Computed values

## Ac<sub>4</sub>Be<sub>3</sub>O<sub>9</sub> in Amm2
r2SCAN results
magnetic moment: 0.00 μB per atom

## CaNi<sub>9</sub>Rh<sub>3</sub>Ge<sub>2</sub>As<sub>5</sub> in Pm
r2SCAN results
average volume per atom: 14.2 Å^3/atom